When C1 Mo1 N1 Ti1 [R3m, rhombohedral] is calculated with PET-MAD-S 1.6 (machine-learned potential), the C44 is 165.3 GPa, the Hill-averaged Poisson ratio is 0.301, the polycrystalline P-wave velocity is 7.975 km s⁻¹, the polycrystalline transverse sound velocity is 4.258 km s⁻¹ and the Debye temperature derived from elastic moduli is 656.9 K.
In the lab, unstrained Ga2 O3 (C2/m) shows a Debye temperature of 738 K. In the lab, unstrained Ga2 O3 (β, C2/m) shows a Poisson's ratio of 0.295 (Voigt average from measured single-crystal stiffnesses). When Ga2 O3 [R-3, rhombohedral] (at the lattice parameters of Al₂O₃) is calculated with SevenNet-0 (machine-learned potential), the C44 is 79.56 GPa, the Hill-averaged Poisson ratio is 0.344, the polycrystalline P-wave velocity is 7.898 km s⁻¹, the polycrystalline transverse sound velocity is 3.849 km s⁻¹ and the Debye temperature derived from elastic moduli is 615.0 K.
When Ag2 Al1 Ga1 O4 [P-3m1, trigonal] is calculated with MACE-MPA-0 (machine-learned potential), the C44 is 29.23 GPa.
When In2 P3 Tl1 [P3m1, trigonal] is calculated with PBEsol (remark: doubtful), the C44 is 24.28 GPa, the Hill-averaged Poisson ratio is 0.311, the polycrystalline P-wave velocity is 4.186 km s⁻¹, the polycrystalline transverse sound velocity is 2.192 km s⁻¹ and the Debye temperature derived from elastic moduli is 246.5 K.
We ran GFN1-xTB (tight binding) on CuAu-ordered InGaP₂ [P-4m2, tetragonal] and found that its C44 is 42.38 GPa.
We ran PET-MAD-S 1.6 (machine-learned potential) on Ag1 Cl2 Li1 [R-3m, rhombohedral] and found that its C44 is 15.08 GPa, its Hill-averaged Poisson ratio is 0.336, its polycrystalline P-wave velocity is 3.824 km s⁻¹, its polycrystalline transverse sound velocity is 1.901 km s⁻¹ and its Debye temperature derived from elastic moduli is 236.7 K.
We ran MACE-MPA-0+D3(BJ) (machine-learned potential) on O2 Se1 Sr3 [P-3m1, trigonal] and found that its C44 is 42.63 GPa, its Hill-averaged Poisson ratio is 0.273, its polycrystalline P-wave velocity is 4.689 km s⁻¹, its polycrystalline transverse sound velocity is 2.619 km s⁻¹ and its Debye temperature derived from elastic moduli is 314.1 K.
We ran MACE-MPA-0 (machine-learned potential) on Au1 Ga1 Se2 [P3m1, trigonal] and found that its C44 is 6.48 GPa, its Hill-averaged Poisson ratio is 0.422, its polycrystalline P-wave velocity is 2.878 km s⁻¹, its polycrystalline transverse sound velocity is 1.057 km s⁻¹ and its Debye temperature derived from elastic moduli is 120.1 K.
When Ag2I3 [R-3c] is calculated with PET-MAD-S 1.6 (machine-learned potential), the C44 is 2.42 GPa.
When Al1 In2 N3 [I-4m2, tetragonal] is calculated with MACE-MPA-0 (machine-learned potential), the C44 is 85.01 GPa.
When As1 Ta1 [I4₁md, tetragonal] is calculated with PBE, the C44 is 76.08 GPa.
When C1 Ge3 [P3m1, trigonal] is calculated with GFN1-xTB (tight binding), the C44 is 35.93 GPa.
When As1 In3 Sb2 [I-4m2, tetragonal] is calculated with PET-OMAD-S (machine-learned potential), the C44 is 29.31 GPa, the Hill-averaged Poisson ratio is 0.295, the Vickers hardness predicted by an empirical model is 3.267 GPa, the polycrystalline P-wave velocity is 3.624 km s⁻¹, the polycrystalline transverse sound velocity is 1.955 km s⁻¹ and the Debye temperature derived from elastic moduli is 203.8 K.
When Hg1 S2 Zn1 [P3m1, trigonal] is calculated with Stillinger-Weber (force field), the C44 is 23.02 GPa, the Hill-averaged Poisson ratio is 0.353, the polycrystalline P-wave velocity is 4.485 km s⁻¹, the polycrystalline transverse sound velocity is 2.139 km s⁻¹ and the Debye temperature derived from elastic moduli is 254.5 K.
We ran MACE-MPA-0 (machine-learned potential) on Ba4 Cr2 Mo1 O12 W1 [I4/mmm, tetragonal] (remark: not the ground state) and found that its C44 is 83.45 GPa, its Hill-averaged Poisson ratio is 0.268, its polycrystalline P-wave velocity is 5.859 km s⁻¹, its polycrystalline transverse sound velocity is 3.298 km s⁻¹ and its Debye temperature derived from elastic moduli is 456.0 K.
We ran MACE-MPA-0 (machine-learned potential) on InBe4Au3 [R3] and found that its C44 is 33.21 GPa, its Hill-averaged Poisson ratio is 0.399, its polycrystalline P-wave velocity is 3.920 km s⁻¹, its polycrystalline transverse sound velocity is 1.610 km s⁻¹ and its Debye temperature derived from elastic moduli is 227.4 K.